DFT-LDA gives polar o-phase Hf0.5Zr0.5O2 (Pca2_1) doped with Ca on 3.12% of cation sites, with 1.56% of the O sites vacant for charge compensation and a further 3.12% vacant uncompensated (stress-free, one quasi-random Zr16Hf15CaO61 cell, single domain, axis 1 the long one and 3 along the polarization as counted from fluorite) (remark: not checked against measurements) an elastic constant C44 of 82 GPa, an elastic constant C55 of 85 GPa and an elastic constant C66 of 118 GPa.

GGA-PBEsol gives polar orthorhombic (Pca21) Hf0.5Zr0.5O2 with Ca on 6.25% of the cation sites and W on 6.25% of the cation sites (stress-free, one quasi-random Hf14Zr14Ca2W2O64 cell, single domain, axis 1 the long one and 3 along the polarization as counted from fluorite) (remark: not checked against measurements) an elastic constant C44 of 80 GPa, an elastic constant C55 of 79 GPa and an elastic constant C66 of 115 GPa.

DFT-LDA predicts that polar orthorhombic ZrO2 whose cation sites are 12.5% Al and 6.25% Ti, with 3.12% of the O sites vacant to compensate (stress-free, one quasi-random Zr26Al4Ti2O62 cell, single domain, axis 1 the long one and 3 along the polarization as counted from fluorite) (remark: not checked against measurements) has an elastic constant C44 of 67 GPa, an elastic constant C55 of 54 GPa and an elastic constant C66 of 78 GPa.

r²SCAN+rVV10 predicts that polar orthorhombic ZrO2 whose cation sites are 12.5% Gd and 6.25% Ti, with 3.12% of the O sites vacant to compensate (stress-free, one quasi-random Zr26Gd4Ti2O62 cell, single domain, axis 1 the long one and 3 along the polarization as counted from fluorite) (remark: not checked against measurements; the polar phase is strongly distorted) has an elastic constant C44 of 71 GPa, an elastic constant C55 of 64 GPa and an elastic constant C66 of 81 GPa.

r²SCAN+rVV10 predicts that the polar Pca2₁ phase of ZrO2 with 6.25 cat.% Ga and compensating vacancies on 1.56% of O sites (stress-free, one quasi-random Zr30Ga2O63 cell, single domain, axis 1 the long one and 3 along the polarization as counted from fluorite) (remark: not checked against measurements) has an elastic constant C44 of 70 GPa, an elastic constant C55 of 60 GPa and an elastic constant C66 of 98 GPa.

GGA-PBEsol gives polar orthorhombic (Pca21) HfO2 with Lu on 18.8% of the cation sites and compensating vacancies on 4.69% of the O sites (stress-free, one quasi-random Hf26Lu6O61 cell, single domain, axis 1 the long one and 3 along the polarization as counted from fluorite) (remark: not checked against measurements; the polar phase is strongly distorted; a more distorted form of the stress-free polar phase is lower) an elastic constant C44 of 59 GPa, an elastic constant C55 of 55 GPa and an elastic constant C66 of 82 GPa.

HSE predicts that the polar Pca2₁ phase of Hf0.5Zr0.5O2 with 18.8 cat.% Sn (stress-free, one quasi-random Hf13Zr13Sn6O64 cell, single domain, axis 1 the long one and 3 along the polarization as counted from fluorite) (remark: not checked against measurements) has an elastic constant C44 of 89 GPa, an elastic constant C55 of 39 GPa and an elastic constant C66 of 104 GPa.